Relaxed structures from a DFT study of As on Ga's site at the P core of the 30° Shockley partial in GaP (F-43m)

They can include metastable forms and reference structures, such as a clean host or a free molecule. Learned potentials proposed many of the starting structures, and made any amorphous part.

The defect in the dipole's cell (AsGa287P288), relaxed in r2SCAN:
576
Lattice="20.6184 -18.908 0.9328 19.5518 18.908 -0.8187 0 0 15.4207" pbc="T T T"
P 12.016 9.045 -0.346
Ga 27.651 9.77 -0.297
P 16.533 5.893 -0.176
Ga 25.444 6.672 -0.197
P 18.738 9.032 -0.155
P 25.415 9.035 -0.196
Ga 14.261 9.824 -0.224
P 14.285 12.19 -0.198
P 21.073 2.743 -0.068
Ga 16.599 3.535 -0.113
Ga 23.291 3.53 -0.093
P 23.225 5.889 -0.144
Ga 18.765 6.672 -0.144
Ga 20.966 9.813 -0.149
P 20.961 12.174 -0.116
Ga 16.526 12.971 -0.125
Ga 23.178 12.961 -0.138
P 23.205 15.319 -0.066
Ga 14.627 0.387 0.045
Ga 21.183 0.385 0.042
P 16.591 15.332 -0.042
Ga 18.832 16.134 -0.015
P 12.469 -0.463 0.135
Ga 12.566 -2.837 0.241
Ga 25.831 -2.745 0.227
P 30.428 -3.448 0.387
Ga 30.41 -5.834 0.479
P 10.358 -3.696 0.451
P 7.947 -6.788 0.584
Ga 5.852 -2.785 0.705
Ga 32.695 -2.7 0.826
P 5.905 -0.409 0.822
Ga 3.756 0.426 0.929
P 39.645 -0.406 1.061
Ga 37.441 0.397 1.117
P 32.871 -0.354 1.227
P 4.06 2.774 1.155
Ga 6.33 3.545 1.216
P 6.387 5.906 1.315
Ga 33.166 3.609 1.437
As 9.698 -5.606 1.54
P 33.2 5.96 1.468
Ga 8.641 6.663 1.497
P 9.206 -0.552 1.62
P 10.995 2.7 1.622
P 30.955 2.888 1.606
Ga 28.763 6.719 1.608
P 28.739 9.069 1.639
Ga 10.896 9.861 1.557
Ga 13.22 3.534 1.731
P 13.165 5.894 1.656
P 26.56 5.901 1.723
Ga 15.404 6.678 1.737
P 15.387 9.04 1.717
Ga 24.292 9.802 1.745
P 17.725 2.745 1.838
P 24.408 2.747 1.838
Ga 19.949 3.527 1.848
Ga 26.617 3.538 1.775
P 19.883 5.885 1.792
Ga 22.107 6.665 1.784
P 22.073 9.023 1.776
Ga 17.622 9.821 1.77
P 17.634 12.182 1.805
P 24.22 12.158 1.8
Ga 19.863 12.97 1.826
P 28.89 -0.39 1.881
Ga 24.538 0.388 1.935
P 19.915 15.331 1.906
Ga 22.139 16.131 1.892
P 15.652 -0.401 2.028
P 22.325 -0.404 1.97
Ga 11.317 0.378 1.99
Ga 17.864 0.39 1.987
P 18.013 -16.142 2.118
Ga 20.235 -15.343 2.087
P 20.237 -3.544 2.102
Ga 15.79 -2.758 2.125
Ga 22.461 -2.76 2.106
P 20.299 -12.983 2.16
Ga 15.865 -12.181 2.215
Ga 22.529 -12.196 2.171
P 15.871 -9.826 2.235
P 22.553 -9.834 2.197
Ga 24.788 -9.051 2.242
Ga 18.091 -9.043 2.195
P 18.067 -6.685 2.175
P 24.781 -6.689 2.216
Ga 13.656 -5.907 2.199
Ga 20.291 -5.903 2.166
P 13.579 -3.558 2.222
P 26.976 -3.535 2.196
Ga 29.208 -2.708 2.237
Ga 30.943 0.63 2.239
Ga 11.418 -9.123 2.325
Ga 27.017 -5.896 2.286
Ga 9.18 -2.822 2.34
P 29.282 -9.864 2.389
P 31.535 -6.667 2.441
P 11.453 -6.756 2.487
Ga 6.857 -5.968 2.559
P 6.962 -3.602 2.575
Ga 7.2 0.412 2.632
Ga 33.786 -5.91 2.652
P 33.84 -3.548 2.735
Ga 36.104 -2.776 2.827
P 2.734 -0.407 2.864
Ga 0.535 0.404 2.919
P 36.34 -0.417 3.027
Ga 34.147 0.365 3.123
P 7.496 2.723 3.138
P 34.25 2.757 3.321
Ga 32.098 6.728 3.417
Ga 9.782 3.444 3.476
Ga 29.889 3.696 3.546
P 9.777 5.835 3.457
P 29.861 6.02 3.539
P 12.016 9.043 3.511
Ga 12.015 6.664 3.559
Ga 14.259 9.828 3.633
Ga 27.627 9.836 3.59
P 14.353 2.742 3.701
P 27.729 2.758 3.696
Ga 16.591 3.529 3.747
P 16.529 5.888 3.681
P 23.23 5.889 3.709
Ga 18.762 6.67 3.713
Ga 25.448 6.678 3.658
P 18.738 9.031 3.7
P 25.414 9.037 3.659
Ga 20.966 9.815 3.71
P 14.278 12.195 3.66
Ga 16.519 12.972 3.736
Ga 23.166 12.973 3.746
Ga 27.804 0.375 3.824
P 21.076 2.743 3.784
Ga 23.291 3.529 3.761
P 20.954 12.178 3.752
P 16.574 15.333 3.824
P 23.246 15.337 3.792
Ga 18.812 16.131 3.847
P 19.005 -0.403 3.907
P 25.608 -0.404 3.902
Ga 14.479 0.392 3.928
Ga 21.212 0.386 3.888
P 21.334 -16.137 4.009
Ga 23.572 -15.339 4.022
Ga 19.118 -2.761 4.021
P 12.235 -0.415 4.036
Ga 16.905 -15.348 4.062
P 16.964 -12.983 4.127
P 23.643 -12.979 4.102
Ga 19.186 -12.195 4.095
P 19.202 -9.832 4.12
Ga 21.43 -9.049 4.121
P 21.414 -6.688 4.101
Ga 16.948 -5.909 4.102
Ga 23.645 -5.908 4.128
P 16.904 -3.55 4.051
P 23.591 -3.549 4.056
Ga 12.439 -2.768 4.144
Ga 25.82 -2.755 4.09
Ga 25.885 -12.198 4.166
P 25.919 -9.832 4.183
Ga 14.761 -9.052 4.17
P 14.721 -6.696 4.152
P 28.175 -6.666 4.24
P 30.443 -3.444 4.237
P 12.541 -9.83 4.254
Ga 28.162 -9.044 4.29
Ga 30.415 -5.832 4.332
P 8.049 -6.72 4.442
Ga 10.269 -5.903 4.421
P 10.222 -3.499 4.351
Ga 5.923 -2.783 4.546
P 6.186 -0.417 4.636
Ga 32.733 -2.731 4.668
Ga 31.012 0.626 4.721
Ga 3.939 0.4 4.755
P 39.581 -0.407 4.934
Ga 37.381 0.399 5.001
P 4.09 2.762 5.001
P 33.063 -0.411 5.071
Ga 6.345 3.539 5.063
P 6.395 5.904 5.162
Ga 33.188 3.612 5.271
P 33.21 5.961 5.326
Ga 8.646 6.664 5.346
P 30.992 2.872 5.424
Ga 10.896 9.863 5.412
P 10.944 2.672 5.503
P 13.151 5.875 5.517
Ga 28.756 6.736 5.491
P 28.743 9.08 5.499
Ga 13.195 3.506 5.596
Ga 26.609 3.543 5.612
P 19.887 5.887 5.646
P 26.557 5.905 5.58
Ga 15.394 6.668 5.593
Ga 22.111 6.668 5.637
P 15.382 9.032 5.571
P 22.077 9.027 5.632
Ga 17.619 9.815 5.625
Ga 24.297 9.807 5.599
P 24.281 12.164 5.642
P 29.068 -0.34 5.726
P 17.731 2.747 5.691
P 24.401 2.747 5.695
Ga 19.954 3.529 5.702
P 17.63 12.177 5.662
Ga 19.856 12.969 5.687
Ga 22.145 16.139 5.735
P 15.674 -0.405 5.827
P 22.303 -0.406 5.841
Ga 17.879 0.391 5.809
Ga 24.506 0.387 5.815
P 19.92 15.331 5.753
Ga 20.224 -15.341 5.945
P 17.999 -16.141 5.976
P 20.294 -12.98 6.015
Ga 22.524 -12.189 6.028
P 18.064 -6.685 6.034
Ga 20.289 -5.904 6.021
P 13.58 -3.567 6.041
P 20.233 -3.546 5.963
P 26.999 -3.518 6.048
Ga 15.785 -2.764 5.968
Ga 22.456 -2.762 5.965
Ga 11.176 0.364 6.044
Ga 15.871 -12.178 6.068
P 15.87 -9.822 6.093
P 22.554 -9.828 6.052
Ga 18.091 -9.044 6.052
Ga 24.79 -9.045 6.099
P 24.789 -6.681 6.07
Ga 13.625 -5.925 6.1
Ga 27.028 -5.884 6.14
Ga 29.237 -2.676 6.085
P 29.283 -9.864 6.242
Ga 11.422 -9.084 6.2
P 11.423 -6.739 6.261
P 31.532 -6.664 6.299
Ga 6.942 -5.972 6.396
Ga 9.157 -2.88 6.395
Ga 33.782 -5.907 6.518
P 6.948 -3.622 6.46
P 33.827 -3.544 6.614
Ga 36.088 -2.764 6.695
P 2.764 -0.399 6.655
Ga 0.56 0.405 6.726
Ga 7.082 0.413 6.689
P 36.271 -0.4 6.925
Ga 34.06 0.424 7.046
P 7.462 2.742 7.012
P 9.155 -0.59 7.07
P 34.237 2.789 7.189
Ga 9.757 3.467 7.346
P 9.768 5.849 7.315
Ga 32.095 6.724 7.277
Ga 29.896 3.593 7.381
P 29.877 5.952 7.384
Ga 12.011 6.668 7.415
P 12.016 9.046 7.365
Ga 27.625 9.83 7.442
P 27.712 2.774 7.541
P 16.535 5.896 7.535
Ga 25.443 6.673 7.516
P 25.413 9.03 7.514
Ga 14.261 9.825 7.487
P 14.283 12.19 7.515
Ga 27.882 0.421 7.618
P 14.375 2.741 7.553
P 21.073 2.742 7.643
Ga 16.601 3.54 7.598
Ga 23.29 3.53 7.618
P 23.225 5.888 7.566
Ga 18.767 6.674 7.567
P 18.74 9.033 7.556
Ga 20.967 9.815 7.564
P 20.967 12.175 7.602
Ga 16.524 12.971 7.59
Ga 23.188 12.96 7.583
P 23.211 15.32 7.646
P 25.668 -0.392 7.728
P 16.59 15.332 7.671
Ga 18.83 16.135 7.698
P 12.473 -0.444 7.848
P 18.968 -0.4 7.77
Ga 14.629 0.396 7.76
Ga 21.183 0.384 7.753
P 21.341 -16.137 7.855
Ga 16.905 -15.343 7.923
Ga 23.579 -15.341 7.866
P 23.646 -12.981 7.95
P 16.889 -3.544 7.908
P 23.601 -3.543 7.908
Ga 19.106 -2.757 7.878
Ga 25.831 -2.746 7.937
P 16.964 -12.981 7.983
Ga 19.186 -12.194 7.952
Ga 25.889 -12.206 8.017
P 19.206 -9.832 7.974
P 25.919 -9.837 8.037
Ga 14.754 -9.05 8.032
Ga 21.432 -9.047 7.976
P 14.736 -6.692 8.021
P 21.42 -6.686 7.953
Ga 16.952 -5.905 7.965
Ga 23.651 -5.903 7.98
Ga 12.496 -2.811 7.989
P 12.534 -9.831 8.12
Ga 28.161 -9.049 8.144
P 28.171 -6.67 8.096
P 30.428 -3.448 8.097
Ga 10.318 -6.059 8.208
Ga 30.409 -5.834 8.189
P 10.348 -3.744 8.177
P 8.07 -6.737 8.291
Ga 5.863 -2.789 8.404
Ga 32.696 -2.7 8.536
P 5.908 -0.411 8.537
Ga 3.759 0.426 8.643
P 39.644 -0.405 8.772
Ga 37.44 0.398 8.828
P 32.872 -0.354 8.937
P 4.06 2.775 8.866
Ga 6.329 3.545 8.93
P 6.386 5.907 9.028
Ga 33.167 3.606 9.15
P 33.204 5.955 9.187
Ga 8.641 6.663 9.209
P 9.216 -0.601 9.333
P 10.988 2.698 9.333
P 30.956 2.887 9.317
Ga 28.764 6.734 9.32
P 28.752 9.079 9.345
Ga 10.895 9.861 9.268
Ga 13.216 3.531 9.441
P 13.164 5.893 9.367
P 26.564 5.904 9.434
Ga 15.403 6.678 9.448
P 15.387 9.04 9.428
P 17.726 2.747 9.549
P 24.409 2.748 9.549
Ga 26.619 3.541 9.486
P 19.887 5.889 9.503
Ga 22.111 6.671 9.495
P 22.082 9.03 9.486
Ga 17.623 9.821 9.481
Ga 24.303 9.813 9.451
P 17.637 12.183 9.518
P 24.302 12.171 9.489
Ga 19.868 12.97 9.539
P 28.89 -0.39 9.591
Ga 24.539 0.389 9.645
Ga 19.951 3.53 9.559
P 19.917 15.331 9.617
Ga 22.143 16.131 9.6
P 15.654 -0.401 9.739
P 22.327 -0.402 9.681
Ga 11.308 0.375 9.703
Ga 17.864 0.392 9.698
P 18.012 -16.141 9.828
Ga 20.234 -15.343 9.798
P 20.241 -3.544 9.81
Ga 15.781 -2.761 9.838
Ga 22.463 -2.759 9.815
P 20.298 -12.982 9.87
Ga 15.867 -12.183 9.925
Ga 22.529 -12.196 9.882
P 15.876 -9.829 9.944
P 22.552 -9.834 9.907
Ga 18.093 -9.045 9.905
P 18.08 -6.687 9.886
P 24.781 -6.689 9.925
Ga 20.299 -5.903 9.873
P 13.577 -3.566 9.928
P 26.976 -3.535 9.906
Ga 29.207 -2.708 9.948
Ga 30.943 0.629 9.95
Ga 24.787 -9.051 9.953
Ga 13.622 -5.931 9.964
Ga 27.017 -5.896 9.996
Ga 9.196 -2.891 10.03
P 29.281 -9.864 10.1
Ga 11.433 -9.072 10.083
P 11.417 -6.726 10.129
P 31.533 -6.667 10.152
Ga 6.968 -5.962 10.234
P 6.978 -3.608 10.276
Ga 7.217 0.392 10.342
Ga 33.784 -5.91 10.363
P 33.839 -3.548 10.446
Ga 36.103 -2.776 10.538
P 2.733 -0.407 10.575
Ga 0.535 0.405 10.63
P 36.34 -0.417 10.738
Ga 34.147 0.364 10.834
P 7.5 2.711 10.845
P 34.251 2.754 11.033
Ga 32.101 6.739 11.134
Ga 9.781 3.444 11.187
P 9.776 5.834 11.168
P 29.866 6.02 11.245
P 12.016 9.043 11.222
Ga 29.891 3.698 11.255
Ga 12.014 6.664 11.27
Ga 14.258 9.828 11.343
Ga 27.638 9.839 11.293
P 14.353 2.742 11.41
P 27.731 2.76 11.407
P 16.53 5.89 11.391
P 23.234 5.892 11.419
Ga 18.764 6.672 11.423
Ga 25.452 6.683 11.367
P 18.743 9.033 11.41
P 25.422 9.041 11.366
Ga 20.972 9.818 11.418
P 14.277 12.195 11.371
Ga 16.518 12.972 11.446
Ga 23.209 12.968 11.431
Ga 27.805 0.377 11.535
P 21.078 2.746 11.495
Ga 16.591 3.53 11.457
Ga 23.293 3.532 11.471
P 20.983 12.181 11.455
P 16.575 15.333 11.535
P 23.256 15.334 11.497
P 19.008 -0.401 11.617
P 25.608 -0.403 11.612
Ga 14.48 0.391 11.638
Ga 21.214 0.389 11.599
Ga 18.812 16.132 11.556
P 21.334 -16.136 11.72
Ga 23.572 -15.339 11.733
Ga 19.124 -2.758 11.728
P 12.237 -0.419 11.743
Ga 16.905 -15.347 11.773
P 16.965 -12.983 11.838
P 23.642 -12.979 11.814
Ga 19.185 -12.194 11.805
P 19.203 -9.832 11.831
Ga 21.429 -9.048 11.831
P 21.418 -6.688 11.812
Ga 16.963 -5.91 11.812
Ga 23.647 -5.907 11.838
P 16.915 -3.55 11.754
P 23.592 -3.548 11.767
Ga 12.445 -2.772 11.846
Ga 25.821 -2.754 11.8
Ga 25.885 -12.199 11.879
P 25.918 -9.832 11.895
Ga 14.761 -9.049 11.878
P 14.759 -6.7 11.864
P 30.442 -3.444 11.948
P 12.549 -9.831 11.984
Ga 28.161 -9.045 12.001
P 28.173 -6.666 11.95
Ga 30.414 -5.832 12.042
P 10.234 -3.534 12.03
P 8.104 -6.716 12.128
Ga 10.347 -5.947 12.106
Ga 5.933 -2.788 12.243
P 6.186 -0.423 12.342
Ga 32.732 -2.731 12.379
Ga 31.012 0.626 12.431
Ga 3.94 0.398 12.463
P 39.58 -0.407 12.643
Ga 37.38 0.4 12.712
P 4.092 2.76 12.711
P 33.063 -0.411 12.782
Ga 6.35 3.53 12.772
P 6.397 5.897 12.872
Ga 33.188 3.611 12.983
P 33.213 5.957 13.036
P 30.992 2.872 13.133
Ga 8.645 6.663 13.057
Ga 10.895 9.863 13.122
P 10.945 2.667 13.215
P 13.151 5.873 13.227
Ga 28.769 6.748 13.193
P 28.783 9.091 13.188
Ga 13.195 3.504 13.305
Ga 26.612 3.55 13.322
P 26.565 5.914 13.289
Ga 15.394 6.667 13.303
Ga 22.113 6.67 13.346
P 15.383 9.032 13.28
P 22.082 9.029 13.341
Ga 17.62 9.815 13.334
Ga 24.304 9.805 13.302
P 29.068 -0.339 13.436
P 17.732 2.747 13.4
P 24.404 2.75 13.404
Ga 19.955 3.531 13.411
P 19.889 5.889 13.356
P 17.636 12.177 13.366
P 24.302 12.163 13.352
Ga 19.864 12.968 13.384
Ga 22.148 16.137 13.438
P 15.677 -0.408 13.534
Ga 17.88 0.392 13.519
Ga 24.508 0.39 13.525
P 19.922 15.33 13.46
P 22.305 -0.404 13.551
P 17.999 -16.14 13.688
Ga 20.224 -15.34 13.656
P 20.294 -12.98 13.727
Ga 22.524 -12.189 13.739
P 18.076 -6.685 13.745
Ga 20.296 -5.903 13.733
P 13.606 -3.597 13.719
P 20.236 -3.544 13.673
Ga 15.793 -2.768 13.667
Ga 22.458 -2.76 13.675
Ga 11.178 0.356 13.746
Ga 15.872 -12.175 13.78
P 15.871 -9.821 13.804
P 22.553 -9.827 13.763
Ga 18.09 -9.043 13.763
Ga 24.789 -9.044 13.81
P 24.788 -6.68 13.782
Ga 13.549 -5.976 13.76
P 26.998 -3.517 13.759
Ga 29.236 -2.676 13.796
Ga 11.438 -8.938 13.886
Ga 27.027 -5.884 13.851
P 29.283 -9.865 13.953
P 31.531 -6.665 14.009
Ga 6.962 -5.956 14.034
Ga 9.144 -2.909 14.046
P 11.356 -6.627 14.066
Ga 33.781 -5.907 14.227
P 6.939 -3.62 14.173
P 33.827 -3.544 14.324
Ga 36.087 -2.764 14.405
P 2.764 -0.4 14.362
Ga 0.56 0.405 14.435
Ga 7.087 0.4 14.392
P 36.27 -0.401 14.635
P 7.468 2.731 14.723
P 9.161 -0.616 14.774
Ga 34.06 0.423 14.757
P 34.238 2.788 14.9
P 9.768 5.847 15.025
Ga 32.093 6.736 14.974
Ga 9.761 3.465 15.056
Ga 29.897 3.595 15.09
P 29.878 5.954 15.091
Ga 12.012 6.668 15.125
Ga 27.882 0.422 15.328
P 14.372 2.735 15.263
P 27.712 2.776 15.251
P 25.668 -0.392 15.438
P 18.969 -0.399 15.48
P 21.342 -16.138 15.565
Ga 16.904 -15.342 15.635
Ga 23.58 -15.342 15.575
P 16.891 -3.545 15.615
P 23.6 -3.542 15.62
Ga 19.107 -2.757 15.587
P 16.964 -12.98 15.696
P 23.646 -12.981 15.659
Ga 19.185 -12.193 15.664
Ga 25.89 -12.207 15.725
P 19.205 -9.831 15.687
P 25.919 -9.838 15.747
Ga 14.751 -9.045 15.743
Ga 21.431 -9.046 15.688
P 14.733 -6.69 15.689
P 21.419 -6.686 15.668
Ga 16.948 -5.906 15.665
Ga 23.65 -5.902 15.693
P 12.528 -9.817 15.791
P 28.171 -6.67 15.806
Ga 28.161 -9.049 15.854
